With r²SCAN with semicore states, we obtain for an O atom (bonded to 1 Ga and 2 Zn at 1.83 to 1.96 Å) in InGaZnO4 in a low-density amorphous state at 5.24 g/cm³ (undefected host, quenched structure no. 8) (remark: such values missed their lab check; a learned potential made the glass) a quadrupole coupling C_Q of ¹⁷O of 4.76 MHz. With optB88-vdW//rev-vdW-DF2, we obtain for Cu(111) with adsorbed BH (remark: the same calculation in rev-vdW-DF2 missed its lab check) a formation energy (against BH3(g) and H2(g)) of -0.20 eV.